Simulation summary

ordered CsZnSb$_{0.5}$P$_{0.5}$ (Pmma, no. 51)
functional: DFT-PBEsol
energy relative to the P-6m2 order with 0% unlike pairs: -37.36 meV/atom

ordered W$_{0.5}$Mo$_{0.5}$Se$_{2}$ (Amm2, no. 38)
functional: GFN1-xTB (tight binding)
remark: doubtful: it relaxed to a cell whose proportions differ from the given one's by over 8%
energy relative to the P-6m2 order with 0% unlike pairs: 3.226 meV/atom

Hf4TeS (Amm2)
functional: r2SCAN+SOC
remark: doubtful: it includes the strain energy of another functional's geometry
energy relative to the P-6m2 order with 0% unlike pairs: 38.02 meV/atom

BiCu$_{2}$Ba$_{2}$As (Pmmn, no. 59)
functional: DFT (r2SCAN)
energy relative to the P-6m2 order with 0% unlike pairs: -18.78 meV/atom